DFT results

Within r2SCAN meta-GGA, Pd2AuTe6 [P-31m] (biaxially strained by -1.2% in the (0001) plane) is found to have a strain energy Es of 2.813 meV per atom and an average in-plane stress (σxx + σyy)/2 (tensile > 0) of -1.466 GPa.
Within r2SCAN meta-GGA, Ti6MoWFe4 [I4/mmm] is found to have an a of 4.230 Å, a length of lattice vector c of 18.51 Å, a density ρ of 7.927 g/cm^3 and an average nearest-neighbor distance ⟨dNN⟩ of 2.594 Å.
BaSr2Zn3O6 [C2] was studied in rigid-ion Morse (force field) (remark: without LO-TO splitting), where its maximum zone-center phonon frequency (no LO-TO splitting) equals 738 1/cm.
Heusler TiPd2Al [Fm-3m] was studied in DFT (PBEsol), where its electronic density of states near the Fermi level (within about 0.2 eV) equals 0.840 states/eV per atom and its average Fermi velocity equals 3.030 10⁵ m/s.